First-principles data

HSE06 run on SbSeO, 2D sheet finished: E_vac − E_CBM = 3.2 eV
r2SCAN run on InAgAu2 (100) in I-4m2, 6.1 Å thick film finished: work function Φ = 4.5 eV